DFT results

When an In atom (neighbours O at 2.02, 2.06, 2.12 and 2.13 Å; H at 2.06 Å; nearest metal Zn at 3.27 Å; 2.06 Å from the defect) at an O vacancy holding one H (charge 0; as H on metal; the missing O was bonded to 1 In, 1 Ga and 1 Zn; nearest metals Ga at 1.3 Å, Zn at 2.2 Å, In at 2.3 Å, In at 3.1 Å and Ga at 3.5 Å) in amorphous InGaZnO4 (cooled at 270 K/ps) is calculated with HSE06 on r²SCAN geometries (remark: not checked against measurements; a learned potential made the glass; it may ionize in a larger cell; this method's Ga and In couplings were 30 to 70% too small in two measured radicals; the isotropic part lacks core polarization; this form is never the stable one in HSE06), the ¹¹⁵In isotropic hyperfine coupling constant is 275 MHz, the principal value of A(¹¹⁵In) with the smallest magnitude is 258 MHz, the principal ¹¹⁵In hyperfine coupling constant of intermediate magnitude is 260 MHz and the largest-magnitude principal value of the ¹¹⁵In hyperfine tensor is 308 MHz.